DFT results

According to PBEsol, a Bi-for-Pb substitution in lead fluoride (PbF₂) (#166) (12.5% Bi doping, -3% biaxial strain in the (111) plane) has a lattice parameter a of 4.041 Å, a cell length c of 10.61 Å, an average bond length at the dopant site (8 nearest neighbors) of 2.418 Å and a volumetric strain based on volume per atom of 0.322 %.
According to PBEsol, Bi₂Cs (#227) has a lattice parameter a of 9.638 Å. As measured, Bi2Cs (Fd-3m) has a = 9.76 Å (C15 Cu2Mg type).